Calculated properties

Calculations on gaseous NFCl2 (name: dichlorofluoroamine) with G0W0@ωB97X-D3(BJ)//ωB97X-D3(BJ) yield a binding energy of occupied level 7, counted from the highest, with levels of like energy grouped of 17.7 eV, a binding energy of occupied level 8, counted from the highest, with levels of like energy grouped of 18.3 eV and a binding energy of occupied level 9, counted from the highest, with levels of like energy grouped of 18.8 eV. Calculations on gaseous GeMe(vinyl) (name: methyl(vinyl)germanium) with G0W0@ωB97X-D3(BJ)//ωB97X-D3(BJ) yield a binding energy of occupied level 7, counted from the highest, with levels of like energy grouped of 19.0 eV. With G0W0@ωB97X-D3(BJ)//ωB97X-D3(BJ), we obtain for gaseous PdOCl (name: chlorooxopalladium) (remark: not checked against measurements) a binding energy of occupied level 7, counted from the highest, with levels of like energy grouped of 13.0 eV, a binding energy of occupied level 8, counted from the highest, with levels of like energy grouped of 13.4 eV, a binding energy of occupied level 9, counted from the highest, with levels of like energy grouped of 13.7 eV, a binding energy of occupied level 10, counted from the highest, with levels of like energy grouped of 15.0 eV, a binding energy of occupied level 11, counted from the highest, with levels of like energy grouped of 16.1 eV and a binding energy of occupied level 12, counted from the highest, with levels of like energy grouped of 16.8 eV. Calculations on gaseous SiHFI (name: fluoroiodosilyl radical) with G0W0@ωB97X-D3(BJ)//ωB97X-D3(BJ) (remark: not checked against measurements) yield a binding energy of occupied level 7, counted from the highest, with levels of like energy grouped of 15.6 eV, a binding energy of occupied level 8, counted from the highest, with levels of like energy grouped of 16.2 eV, a binding energy of occupied level 9, counted from the highest, with levels of like energy grouped of 16.5 eV, a binding energy of occupied level 10, counted from the highest, with levels of like energy grouped of 18.6 eV, a binding energy of occupied level 11, counted from the highest, with levels of like energy grouped of 18.9 eV and a binding energy of occupied level 12, counted from the highest, with levels of like energy grouped of 21.8 eV. Calculations on gaseous Al(NEtMe2) (name: (ethyldimethylamine)aluminium) with G0W0@ωB97X-D3(BJ)//ωB97X-D3(BJ) (remark: not checked against measurements) yield a binding energy of occupied level 7, counted from the highest, with levels of like energy grouped of 13.2 eV, a binding energy of occupied level 8, counted from the highest, with levels of like energy grouped of 13.6 eV, a binding energy of occupied level 9, counted from the highest, with levels of like energy grouped of 13.9 eV, a binding energy of occupied level 10, counted from the highest, with levels of like energy grouped of 14.5 eV, a binding energy of occupied level 11, counted from the highest, with levels of like energy grouped of 14.8 eV and a binding energy of occupied level 12, counted from the highest, with levels of like energy grouped of 15.6 eV. With G0W0@ωB97X-D3(BJ)//ωB97X-D3(BJ), we obtain for gaseous Sn(NH2)3 (name: triamidotin) (remark: not checked against measurements) a binding energy of occupied level 7, counted from the highest, with levels of like energy grouped of 15.9 eV, a binding energy of occupied level 8, counted from the highest, with levels of like energy grouped of 16.0 eV, a binding energy of occupied level 9, counted from the highest, with levels of like energy grouped of 16.1 eV, a binding energy of occupied level 10, counted from the highest, with levels of like energy grouped of 25.7 eV and a binding energy of occupied level 11, counted from the highest, with levels of like energy grouped of 26.3 eV. With G0W0@ωB97X-D3(BJ)//ωB97X-D3(BJ), we obtain for gaseous Mo(NMe2) (name: (dimethylamido)molybdenum) (remark: not checked against measurements) a binding energy of occupied level 7, counted from the highest, with levels of like energy grouped of 11.3 eV, a binding energy of occupied level 8, counted from the highest, with levels of like energy grouped of 12.8 eV, a binding energy of occupied level 9, counted from the highest, with levels of like energy grouped of 13.5 eV, a binding energy of occupied level 10, counted from the highest, with levels of like energy grouped of 14.8 eV, a binding energy of occupied level 11, counted from the highest, with levels of like energy grouped of 15.1 eV and a binding energy of occupied level 12, counted from the highest, with levels of like energy grouped of 15.4 eV. Calculations on gaseous LaCl3(thf) (name: trichloro(tetrahydrofuran)lanthanum) with G0W0@ωB97X-D3(BJ)//ωB97X-D3(BJ) (remark: not checked against measurements) yield a binding energy of occupied level 7, counted from the highest, with levels of like energy grouped of 13.5 eV, a binding energy of occupied level 8, counted from the highest, with levels of like energy grouped of 14.0 eV, a binding energy of occupied level 9, counted from the highest, with levels of like energy grouped of 14.1 eV, a binding energy of occupied level 10, counted from the highest, with levels of like energy grouped of 15.6 eV, a binding energy of occupied level 11, counted from the highest, with levels of like energy grouped of 16.4 eV and a binding energy of occupied level 12, counted from the highest, with levels of like energy grouped of 16.5 eV. Calculations on gaseous CuCl(C2H4) (name: chloro(ethylene)copper) with G0W0@ωB97X-D3(BJ)//ωB97X-D3(BJ) (remark: not checked against measurements) yield a binding energy of occupied level 7, counted from the highest, with levels of like energy grouped of 11.4 eV, a binding energy of occupied level 8, counted from the highest, with levels of like energy grouped of 13.3 eV, a binding energy of occupied level 9, counted from the highest, with levels of like energy grouped of 14.6 eV, a binding energy of occupied level 10, counted from the highest, with levels of like energy grouped of 16.5 eV, a binding energy of occupied level 11, counted from the highest, with levels of like energy grouped of 17.9 eV and a binding energy of occupied level 12, counted from the highest, with levels of like energy grouped of 21.2 eV. Calculations on gaseous C2F5 (name: pentafluoroethyl radical) with G0W0@ωB97X-D3(BJ)//ωB97X-D3(BJ) (remark: not checked against measurements) yield a binding energy of occupied level 7, counted from the highest, with levels of like energy grouped of 17.6 eV, a binding energy of occupied level 8, counted from the highest, with levels of like energy grouped of 18.1 eV, a binding energy of occupied level 9, counted from the highest, with levels of like energy grouped of 18.6 eV, a binding energy of occupied level 10, counted from the highest, with levels of like energy grouped of 19.5 eV, a binding energy of occupied level 11, counted from the highest, with levels of like energy grouped of 20.4 eV and a binding energy of occupied level 12, counted from the highest, with levels of like energy grouped of 21.3 eV. Calculations on gaseous Ni(iPr-amd) (name: (N,N'-diisopropylacetamidinato)nickel) with G0W0@ωB97X-D3(BJ)//ωB97X-D3(BJ) (remark: not checked against measurements) yield a binding energy of occupied level 7, counted from the highest, with levels of like energy grouped of 7.8 eV, a binding energy of occupied level 8, counted from the highest, with levels of like energy grouped of 8.0 eV, a binding energy of occupied level 9, counted from the highest, with levels of like energy grouped of 8.4 eV, a binding energy of occupied level 10, counted from the highest, with levels of like energy grouped of 8.6 eV, a binding energy of occupied level 11, counted from the highest, with levels of like energy grouped of 9.8 eV and a binding energy of occupied level 12, counted from the highest, with levels of like energy grouped of 9.9 eV. Calculations on gaseous P(NEt2)2(OH) (name: bis(diethylamino)(hydroxy)phosphine) with G0W0@ωB97X-D3(BJ)//ωB97X-D3(BJ) yield a binding energy of occupied level 7, counted from the highest, with levels of like energy grouped of 12.3 eV, a binding energy of occupied level 8, counted from the highest, with levels of like energy grouped of 12.8 eV, a binding energy of occupied level 9, counted from the highest, with levels of like energy grouped of 13.1 eV, a binding energy of occupied level 10, counted from the highest, with levels of like energy grouped of 13.6 eV, a binding energy of occupied level 11, counted from the highest, with levels of like energy grouped of 13.8 eV and a binding energy of occupied level 12, counted from the highest, with levels of like energy grouped of 13.9 eV. Calculations on gaseous ZrF4(NH3) (name: amminetetrafluorozirconium) with G0W0@ωB97X-D3(BJ)//ωB97X-D3(BJ) (remark: not checked against measurements) yield a binding energy of occupied level 7, counted from the highest, with levels of like energy grouped of 29.7 eV, a binding energy of occupied level 8, counted from the highest, with levels of like energy grouped of 34.7 eV, a binding energy of occupied level 9, counted from the highest, with levels of like energy grouped of 35.8 eV and a binding energy of occupied level 10, counted from the highest, with levels of like energy grouped of 39.9 eV. With G0W0@ωB97X-D3(BJ)//ωB97X-D3(BJ), we obtain for gaseous Ru(CO)(NH3) (name: ammine(carbonyl)ruthenium) (remark: not checked against measurements) a binding energy of occupied level 7, counted from the highest, with levels of like energy grouped of 12.6 eV, a binding energy of occupied level 8, counted from the highest, with levels of like energy grouped of 13.7 eV, a binding energy of occupied level 9, counted from the highest, with levels of like energy grouped of 14.3 eV, a binding energy of occupied level 10, counted from the highest, with levels of like energy grouped of 17.1 eV, a binding energy of occupied level 11, counted from the highest, with levels of like energy grouped of 18.3 eV and a binding energy of occupied level 12, counted from the highest, with levels of like energy grouped of 29.4 eV. Calculations on gaseous Ag(allyl) (name: (allyl)silver) with G0W0@ωB97X-D3(BJ)//ωB97X-D3(BJ) (remark: not checked against measurements) yield a binding energy of occupied level 7, counted from the highest, with levels of like energy grouped of 12.7 eV, a binding energy of occupied level 8, counted from the highest, with levels of like energy grouped of 13.1 eV, a binding energy of occupied level 9, counted from the highest, with levels of like energy grouped of 14.1 eV, a binding energy of occupied level 10, counted from the highest, with levels of like energy grouped of 15.4 eV, a binding energy of occupied level 11, counted from the highest, with levels of like energy grouped of 17.9 eV and a binding energy of occupied level 12, counted from the highest, with levels of like energy grouped of 21.0 eV. With G0W0@ωB97X-D3(BJ)//ωB97X-D3(BJ), we obtain for gaseous IrCl3Br (name: bromotrichloroiridium) (remark: not checked against measurements; a ground state's spin is unsure) a binding energy of occupied level 7, counted from the highest, with levels of like energy grouped of 11.3 eV, a binding energy of occupied level 8, counted from the highest, with levels of like energy grouped of 11.3 eV, a binding energy of occupied level 9, counted from the highest, with levels of like energy grouped of 11.6 eV, a binding energy of occupied level 10, counted from the highest, with levels of like energy grouped of 11.7 eV, a binding energy of occupied level 11, counted from the highest, with levels of like energy grouped of 11.8 eV and a binding energy of occupied level 12, counted from the highest, with levels of like energy grouped of 12.1 eV.